Simulation summary

harmonic transition-state theory on r2SCAN+rVV10//rev-vdW-DF2 gives the formation of Mo* and I* from MoI* on the Mo(110) surface with Si preadsorbed at an areal density of 14.3 nm⁻² (A = 1.12 nm²) (remark: the same calculation in rev-vdW-DF2 missed its lab check on clean surfaces' barriers; the surface itself rearranges; the layer rearranges into a higher form than its reference, and a lower one may exist) a log10 of the backward rate constant in s⁻¹ (300 °C, per site at unit coverages) of 12.6.